DFT results

Calculations on the etch step (*O)SiF3 + CF2(g) → SiF3-CF2-*O (CF2 inserting into the Si-O back bond; once the site has reacted with 1 HF) on hydroxylated α-quartz SiO2(0001) surface with a geminal silanol density of 9.7 OH/nm² (lateral cell area of 1.44 nm²) with r2SCAN+rVV10 (remark: not checked against measurements) yield an E_ads of the reactant prior to reaction (more negative = stronger binding) of -0.42 eV and a ΔE from the separated reactants to the product of -0.72 eV.
Calculations on the reaction Si-H* + Si(nPr)(OMe)3 → Si-Si(nPr)(OMe)2* + MeOH (ligand exchange on a hydrogen-ended surface) on Si(100)-(2×1) with H-Si-Si-H surface dimers (1.18 nm² slab cell) with ωB97M-V//r2SCAN+rVV10 (remark: not checked against measurements) yield an adsorption energy before reaction, E(adsorbed) − E(separated) of -0.60 eV, a reaction energy ΔE, separated reactants → separated products of 0.53 eV, a reaction energy excluding product desorption (separated reactants to adsorbed products) of 0.16 eV and a desorption energy of the gas-phase product of 0.38 eV.